Computed values

Q: What does r²SCAN give for La2Ni3(001) surface in Cmce (terminated by half a layer of La, with 2 Ni beneath)?
A: The E_vac − EF is 2.36 eV.

Task: estimate the r²SCAN result for the (100) surface of C15 ScIr2 in Fd-3m (ending in half a plane of Ir over Sc).
Answer: E_vac − EF 4.40 eV